Calculated properties

BaAgSn (space group Imm2, orthorhombic) by hybrid DFT (HSE06) (remark: doubtful: it includes the strain energy of another functional's geometry) => energy of formation -0.6 eV per atom
Pb$_{2}$TeBr$_{2}$ (space group R$\bar{3}$m, rhombohedral) by r²SCAN+rVV10 => density 6.697 g/cm³, mean distance to the nearest neighbour 3.089 Å, lattice constant a 4.502 Å, lattice constant c 29.74 Å, mean distance from the Te site to its 6 nearest neighbours 3.241 Å
ordered HgSe$_{0.8}$Te$_{0.2}$ (space group R3m, rhombohedral), +2.4% [0001] uniaxial strain by DFT (r2SCAN) => mean transverse strain -0.738 %
Cu$_{2}$CdSnSSe$_{3}$ (space group Cm, monoclinic) by MACE-MPA-0 (machine-learned potential) => bulk modulus 52 GPa
Tl2HfZrS4Cl2 (space group Pm) by HISS (remark: doubtful) => mean electron mass 0.90 electron masses
W3Mo5 (space group P4mm) by DFT (r2SCAN) => volume 16 Å³ per atom
In2Al3GaP4Sb2 (space group Cm) by hybrid DFT (HSE06) => hole mass (harmonic mean over directions) 0.216 m_e, energy of mixing from InGa2P2Sb and InAl2P2Sb in the Cm structure 1.086 meV/atom
CsAsS$_{2}$ (space group Cm, monoclinic) by DFT-PBEsol => volume 25 Å³ per atom
MgZrAg (space group P4/nmm) by DFT-PBEsol => density of states within about 0.2 eV of the Fermi level 0.398 states/eV per atom, Drude plasma energy (mean over directions) 4.773 eV, Drude plasma energy (in the basal plane) 4.987 eV, Drude plasma energy (along c) 4.312 eV, resistivity times mean free path, ρλ (mean over directions) 15.75 10⁻¹⁶ Ω m², resistivity times mean free path, ρλ (in the basal plane) 15.05 10⁻¹⁶ Ω m²
Rb2LiIrBr6 (space group P-3m1), +2.4% biaxial strain in the (11-20) plane by DFT (r2SCAN) => lattice constant a 7.515 Å, lattice constant c 6.597 Å, density 4.444 g/cm³, mean distance to the nearest neighbour 2.749 Å, shortest distance from Br to its first shell of neighbours 2.513 Å, longest distance from Br to its first shell of neighbours 2.746 Å
HgWN$_{2}$ (space group P6$_{3}$/mmc, hexagonal) by GAM => density of states within about 0.2 eV of the Fermi level 0.531 states/eV per atom
Ba$_{2}$AgCuSb$_{2}$ (space group P$\bar{6}$m2, hexagonal) by DFT-PBEsol => energy of formation -0.7 eV per atom